First-principles data

C40 niobium disilicide, neutral vacant Si site, Si-rich chemical potentials | r²SCAN | defect formation energy (no ionic relaxation): 2.73 eV | ΔM<sub>tot</sub>: 0.0 μB
orthorhombic Mn<sub>5</sub>Ge<sub>2</sub> in No. 72, (010) surface plane, top layer half a plane of Mn, then Mn and Ge | r²SCAN | azimuthally averaged tensile surface stress: 0.3 N/m
monoclinic bismuth titanate, (010) surface plane, top layer 2 O, then 2 O and O, from the bulk band edges | r²SCAN | ionization potential: 6.69 eV
trigonal ScAlTeO<sub>6</sub> in No. 163, Ce-on-Sc substitution | r2SCAN with HSE06 band edges | unpaired-spin count for q = +1: 0.00 | unpaired-spin count for q = 0: 1 | unpaired-spin count for q = -1: 0.00 | unpaired-spin count for q = -2: 1